Computed values

DFT (PBEsol) run on CuInLa2Si2 (space group P-6m2, hexagonal) finished: isotropic Poisson ratio (VRH) = 0.247, polycrystalline longitudinal elastic wave velocity v_l = 4.787 km s⁻¹, transverse elastic wave velocity in the polycrystal = 2.773 km s⁻¹, Debye temperature from elastic constants = 323.5 K
DFT (PBEsol) run on GaMgTiZn (space group Pmmm, orthorhombic) finished: isotropic Poisson ratio (VRH) = 0.228, polycrystalline longitudinal elastic wave velocity v_l = 5.683 km s⁻¹, transverse elastic wave velocity in the polycrystal = 3.373 km s⁻¹, Debye temperature from elastic constants = 443.8 K
DFT (PBEsol) run on TiPd7 (space group Fm-3m) finished: isotropic Poisson ratio (VRH) = 0.340, polycrystalline longitudinal elastic wave velocity v_l = 5.169 km s⁻¹, transverse elastic wave velocity in the polycrystal = 2.546 km s⁻¹, Debye temperature from elastic constants = 348.7 K
r2SCAN meta-GGA run on Ir4SrY (space group F-43m, cubic) finished: isotropic Poisson ratio (VRH) = 0.346, polycrystalline longitudinal elastic wave velocity v_l = 4.378 km s⁻¹, transverse elastic wave velocity in the polycrystal = 2.124 km s⁻¹, Debye temperature from elastic constants = 269.3 K
DFT (PBEsol) run on MnPb2Sc3 (space group P-3m1, trigonal) finished: isotropic Poisson ratio (VRH) = 0.402, polycrystalline longitudinal elastic wave velocity v_l = 3.424 km s⁻¹, transverse elastic wave velocity in the polycrystal = 1.389 km s⁻¹, Debye temperature from elastic constants = 169.0 K
DFT (PBEsol) run on KSrPdAg (space group Amm2) finished: isotropic Poisson ratio (VRH) = 0.283, polycrystalline longitudinal elastic wave velocity v_l = 2.905 km s⁻¹, transverse elastic wave velocity in the polycrystal = 1.599 km s⁻¹, Debye temperature from elastic constants = 172.5 K
DFT (PBEsol) run on CdLa (space group Cmcm, orthorhombic) finished: isotropic Poisson ratio (VRH) = 0.314, polycrystalline longitudinal elastic wave velocity v_l = 2.882 km s⁻¹, transverse elastic wave velocity in the polycrystal = 1.501 km s⁻¹, Debye temperature from elastic constants = 164.3 K
PET-OMat-S (machine-learned potential) run on Co4PdPt (space group F-43m, cubic) finished: isotropic Poisson ratio (VRH) = 0.315, polycrystalline longitudinal elastic wave velocity v_l = 4.728 km s⁻¹, transverse elastic wave velocity in the polycrystal = 2.456 km s⁻¹, Debye temperature from elastic constants = 352.1 K
DFT-LDA run on F6MgSi (space group Fm-3m, cubic) finished: isotropic Poisson ratio (VRH) = 0.276, polycrystalline longitudinal elastic wave velocity v_l = 7.657 km s⁻¹, transverse elastic wave velocity in the polycrystal = 4.259 km s⁻¹, Debye temperature from elastic constants = 617.4 K
r2SCAN meta-GGA run on S2Zr (space group Fd-3m, cubic) finished: isotropic Poisson ratio (VRH) = 0.224, polycrystalline longitudinal elastic wave velocity v_l = 4.838 km s⁻¹, transverse elastic wave velocity in the polycrystal = 2.885 km s⁻¹, Debye temperature from elastic constants = 330.4 K
DFT (PBEsol) run on Ag2CaSr (space group Amm2, orthorhombic) finished: isotropic Poisson ratio (VRH) = 0.308, polycrystalline longitudinal elastic wave velocity v_l = 3.319 km s⁻¹, transverse elastic wave velocity in the polycrystal = 1.750 km s⁻¹, Debye temperature from elastic constants = 191.7 K
DFT (PBEsol) run on Ga2CS (space group P-4m2) (remark: doubtful: two programs disagree under PBEsol) finished: isotropic Poisson ratio (VRH) = 0.255
DFT (PBEsol) run on Cr3N4Ti (space group Pm-3m, cubic) (remark: not the ground state) finished: isotropic Poisson ratio (VRH) = 0.256, polycrystalline longitudinal elastic wave velocity v_l = 8.813 km s⁻¹, transverse elastic wave velocity in the polycrystal = 5.051 km s⁻¹, Debye temperature from elastic constants = 811.2 K
DFT (PBEsol) run on CoIn4 (space group Pm-3m, cubic) finished: isotropic Poisson ratio (VRH) = 0.339, polycrystalline longitudinal elastic wave velocity v_l = 3.644 km s⁻¹, transverse elastic wave velocity in the polycrystal = 1.798 km s⁻¹, Debye temperature from elastic constants = 209.1 K
optB88-vdW run on IrW3 (space group Pm-3n, cubic) finished: isotropic Poisson ratio (VRH) = 0.327, polycrystalline longitudinal elastic wave velocity v_l = 4.966 km s⁻¹, transverse elastic wave velocity in the polycrystal = 2.521 km s⁻¹, Debye temperature from elastic constants = 335.6 K
DFT (PBEsol) run on Pb3Sn2Te6Zn (space group C2/m, monoclinic) finished: isotropic Poisson ratio (VRH) = 0.286, polycrystalline longitudinal elastic wave velocity v_l = 3.144 km s⁻¹, transverse elastic wave velocity in the polycrystal = 1.720 km s⁻¹, Debye temperature from elastic constants = 182.2 K
DFT (PBEsol) run on NbNi2 (space group Immm, orthorhombic) finished: isotropic Poisson ratio (VRH) = 0.359, polycrystalline longitudinal elastic wave velocity v_l = 5.804 km s⁻¹, transverse elastic wave velocity in the polycrystal = 2.719 km s⁻¹, Debye temperature from elastic constants = 391.4 K
r2SCAN meta-GGA run on Cr7Ge (space group Pm-3, cubic) finished: isotropic Poisson ratio (VRH) = 0.303, polycrystalline longitudinal elastic wave velocity v_l = 7.293 km s⁻¹, transverse elastic wave velocity in the polycrystal = 3.876 km s⁻¹, Debye temperature from elastic constants = 568.7 K
DFT (PBEsol) run on O4SnV (space group I4_1md, tetragonal) finished: isotropic Poisson ratio (VRH) = 0.310, polycrystalline longitudinal elastic wave velocity v_l = 7.542 km s⁻¹, transverse elastic wave velocity in the polycrystal = 3.961 km s⁻¹, Debye temperature from elastic constants = 594.1 K
DFT (PBEsol) run on HfNbV4 (space group F-43m, cubic) finished: isotropic Poisson ratio (VRH) = 0.456, polycrystalline longitudinal elastic wave velocity v_l = 4.793 km s⁻¹, transverse elastic wave velocity in the polycrystal = 1.371 km s⁻¹, Debye temperature from elastic constants = 188.0 K
DFT (PBEsol) run on AlHfIrOs (space group F-43m, cubic) finished: isotropic Poisson ratio (VRH) = 0.274, polycrystalline longitudinal elastic wave velocity v_l = 5.095 km s⁻¹, transverse elastic wave velocity in the polycrystal = 2.844 km s⁻¹, Debye temperature from elastic constants = 380.1 K
DFT (PBEsol) run on AlLiPdZr (space group F-43m, cubic) finished: isotropic Poisson ratio (VRH) = 0.259, polycrystalline longitudinal elastic wave velocity v_l = 5.932 km s⁻¹, transverse elastic wave velocity in the polycrystal = 3.382 km s⁻¹, Debye temperature from elastic constants = 447.7 K
HSE06 hybrid DFT run on Hf2MoFe (space group Fm-3m) finished: isotropic Poisson ratio (VRH) = 0.327, polycrystalline longitudinal elastic wave velocity v_l = 4.461 km s⁻¹, transverse elastic wave velocity in the polycrystal = 2.260 km s⁻¹, Debye temperature from elastic constants = 294.7 K
B3PW91 run on cubic perovskite BaO3Si (space group Pm-3m, cubic) finished: isotropic Poisson ratio (VRH) = 0.229, polycrystalline longitudinal elastic wave velocity v_l = 7.696 km s⁻¹, transverse elastic wave velocity in the polycrystal = 4.565 km s⁻¹, Debye temperature from elastic constants = 679.6 K